Formula  Symmetry  Case  Method  Result  experimental value
BaAgZnO3  Cmcm  -  r²SCAN  formation energy per atom -1.56 eV per atom  -
Sc2GaP  Cmcm  -  r²SCAN  rigidity modulus 51 GPa; Young's modulus E 129 GPa  -
Mo7C2  P21/c  -  r²SCAN  formation energy ΔE_cp relative to the most competing phases 49 meV per atom; DOS at the Fermi level 0.53 per eV per atom  -
LuYMgSnO6  Pc  -  an optimally tuned hybrid (PBE-based)  tuned SR EXX fraction 27.5 %; spread of the Wannier function used for tuning 1.14 Å²  -
FeOs4Al3  P4/mmm  -  r²SCAN  formation energy per atom -0.31 eV per atom  -
Y4InN5  R3m  -  r²SCAN  total magnetic moment per atom 0.00 Bohr magnetons per atom  -
CsNiO2  C2/c  -  r²SCAN  calculated direct gap E_g^dir 1.22 eV  -
Ta3W  Immm  (112) facet  r²SCAN  work function 4.83 eV  -
Si2O3Se  Ima2  -  diffusion Monte Carlo on cohesion (with LDA's fixed nodes)  E_coh (DMC) 5.78 eV per atom  -
ClF3  P21/c  -  r²SCAN  density 2.52 g cm⁻³; crystal binding energy relative to isolated atoms 1.65 eV per atom  ClF3 (solid, Pnma): density 2.53 g/cm³ (153 K)
rock-salt SrTe  Fm-3m  -  r²SCAN  rigidity modulus 22 GPa; Young's modulus E 56 GPa  -
NbPdZn2  C2/m  -  r²SCAN  calculated band gap 0.00 eV  -
HfFeCu2  P21  -  r²SCAN  volume 13.8 Å^3/atom  -
Ba3Mo2As4  Pnma  -  r²SCAN  formation energy per atom -0.83 eV per atom  -
TlYbZnCl7  Cm  -  r²SCAN  calculated direct gap E_g^dir 0.11 eV  -
HfV6Rh  P4/nmm  -  r²SCAN  largest atom-resolved magnetic moment 1.23 μB; magnetization 0.00 T; Fermi-level spin polarization magnitude 0.00 %; FM stabilisation energy against the most favourable competing order -13 meV per magnetic atom  -
CrNiSi2  R3  nonmagnetic calculation  r²SCAN  formation energy per atom -0.28 eV per atom  -
Fe3Co2Si2  P-4m2  -  r²SCAN  rigidity modulus 102 GPa; Young's modulus E 264 GPa  -
CsInTe2  C2/c  -  HSE  calculated direct gap E_g^dir 2.31 eV  -
HoTi2Al  I4/mmm  -  r²SCAN  volume 20.7 Å^3/atom  -
RuSnSi2As5  Pca21  -  r2SCAN+rVV10  formation energy per atom -0.11 eV per atom  -
MnCoSn4  P4/mcc  -  r²SCAN  total magnetic moment per atom 0.00 Bohr magnetons per atom  -
Sr7Bi8Ru6O42  P3  -  r²SCAN  formation energy per atom -1.56 eV per atom  -
ScHfPt6  R-3m  -  r²SCAN  volume 15.9 Å^3/atom  -